DFT results

compound, system, method, remark, "segregation energy at the most stable site, relative to a substitutional site in bulk Al (negative = favorable segregation) [eV]"
zinc solute at the Σ11[1-10](113) symmetrical tilt grain boundary in face-centered cubic aluminum, one segregated atom for every 0.93 nm² of boundary, r²SCAN, this method missed its lab check, -0.07